Simulation summary

## orthorhombic C4CuN3 [No. 46]
sX-LDA results
calculated direct gap Eg,dir: 4.269 eV